Simulation summary

According to r2SCAN, Cs7MgPd4I24 in Cm has a shear modulus μ of 5 GPa and a Young modulus of 13 GPa.

At the r2SCAN+rVV10 level, the (100) Ag2GeTe3 surface in Imm2 shows a surface energy γ of 0.34 J/m2.

According to r2SCAN, scandium pyrosilicate in P-1 has a D_calc of 3.34 g cm⁻³, a decomposition energy (negative if stable) of 63 meV atom⁻¹ and an atomization energy per atom of 6.77 eV per atom. When Sc2Si2O7 (C2/m) is measured, the density is 3.39 g/cm³.

According to r2SCAN with spin-orbit coupling, HgCd2Se3 in Cc has a r²SCAN-calculated overall uniaxial share of spin polarisation at the valence band edge of 74 %, a r²SCAN spin-splitting energy ΔE at the CBM of 0.000 meV, a linear spin-splitting coefficient at the conduction band minimum (r2SCAN) of 0.05 eV Å, a proportion of Rashba-type spin texture at the CB edge calculated with r²SCAN of 7 %, a single-axis share of the spin texture at the conduction band minimum in r²SCAN of 71 % and a r2SCAN overall share of conduction-band-edge spins along a single axis of 71 %.

According to HSE06, Ba4Fe4O11 in Cmmm has a theoretical minimum vertical gap between the valence and conduction bands of 2.18 eV.

At the r2SCAN level, Sc2GeSe in R-3m (remark: another defect is cheaper) shows a formation energy E_f of the most favorable swap defect between two different elements of 6.95 eV.

At the vdW-DF3-opt2 level, galena (lead monosulfide) in Fm-3m shows a net magnetic moment μ of 0.00 Bohr magnetons per atom.

At the r2SCAN level, Ta4C2N in R-3m shows a shear modulus μ of 168 GPa and a Young modulus of 423 GPa.